HSE06 gives interstitial Os in diamond cubic Si in Fd-3m (charge +1, spin 1/2, about D2d symmetry, nucleus: Si with 4 Si at 2.33 to 2.39 Å and 1 Os at 2.46 Å, 2.46 Å from the atom with the most spin, mean of 4 alike) (remark: sensitive to the k-mesh; the isotropic part lacks core polarization) an isotropic ²⁹Si hyperfine coupling a of -11.1 MHz and an axial ²⁹Si hyperfine coupling b (A∥ = a + 2b) of -10.1 MHz.